{"compound": "Mg2SiGeAs4", "space_group": "I-4", "method": "r²SCAN+rVV10", "formation energy [eV/atom]": -0.38}
{"compound": "GaB₄AsP₃Sb", "space_group": "P1, #1", "method": "r2SCAN", "formation energy [eV/atom]": -0.18}
{"compound": "Sr₂GaSi₃", "space_group": "Pmm2, #25", "method": "r2SCAN", "formation energy [eV/atom]": -0.46}
{"compound": "Sr₃ZnN", "space_group": "Pm3̄m, #221", "method": "mBEEF", "formation energy [eV/atom]": -0.36}
{"compound": "Ga₄As₃Bi", "space_group": "P4̄3m, #215", "method": "HSE06", "remark": "doubtful: it includes the strain energy of another functional's geometry", "formation energy [eV/atom]": -0.31}
{"compound": "Ta₃TiC₂", "space_group": "Pm, #6", "method": "PBEsol", "formation energy [eV/atom]": -0.66}
{"compound": "Sc2SeP", "space_group": "P63/mmc", "method": "r²SCAN-L", "formation energy [eV/atom]": -1.77}
{"compound": "AlSBr", "space_group": "P3m1, #156", "method": "HSE06+D3(BJ)", "remark": "doubtful: it includes the strain energy of another functional's geometry", "formation energy [eV/atom]": -1.35}
{"compound": "Ti4SiC2As", "space_group": "P-6m2", "method": "vdW-DF2", "formation energy [eV/atom]": -0.74}
{"compound": "CaCoSn", "space_group": "P4/nmm", "method": "PBEsol", "formation energy [eV/atom]": -0.35}
{"compound": "WMoS4", "space_group": "R3m", "method": "vdW-DF-C09", "formation energy [eV/atom]": -1.14}
{"compound": "ordered Zn₀.₅Hg₀.₅O", "space_group": "C2/c, #15", "method": "PBEsol", "formation energy [eV/atom]": -0.84}
{"compound": "TiIr", "space_group": "Cmmm, #65", "method": "r2SCAN", "formation energy [eV/atom]": -0.96}
{"compound": "InNiSn", "space_group": "P4/nmm, #129", "method": "SCAN", "remark": "doubtful: it includes the strain energy of another functional's geometry", "formation energy [eV/atom]": -0.13}
{"compound": "Al₂In₂P₃Sb", "space_group": "Pmm2, #25", "method": "r2SCAN", "formation energy [eV/atom]": -0.43}
{"compound": "BaSrScSbO₆", "space_group": "Cm, #8", "method": "PBEsol", "formation energy [eV/atom]": -2.77}
{"compound": "KBaSrO₆I", "space_group": "R3, #146", "method": "LDA", "remark": "doubtful: it includes the strain energy of another functional's geometry", "formation energy [eV/atom]": -2.09}
{"compound": "MgHg₃SeTe₃", "space_group": "R3m, #160", "method": "MS-B86bl", "formation energy [eV/atom]": -0.39}
{"compound": "BeAu2", "space_group": "I4/mmm", "method": "r2SCAN", "formation energy [eV/atom]": -0.12}
{"compound": "TiRuAu2", "space_group": "P4/mmm", "method": "MACE-MPA-0 (machine-learned potential)", "formation energy [eV/atom]": -0.22}
{"compound": "ordered Ta₀.₂₅Nb₁.₇₅Mo", "space_group": "I4/mmm, #139", "method": "BEEF-vdW", "formation energy [eV/atom]": -0.09}
{"compound": "Rb₂InBiI₆", "space_group": "R3̄, #148", "method": "r2SCAN", "formation energy [eV/atom]": -1.16}
{"compound": "ordered Cd₀.₅Hg₀.₅S", "space_group": "I4̄2d, #122", "method": "vdW-DF3-opt2", "formation energy [eV/atom]": -0.44}
{"compound": "ZrHf2CN2", "space_group": "Imm2", "method": "LDA", "remark": "doubtful: it includes the strain energy of another functional's geometry", "formation energy [eV/atom]": -1.84}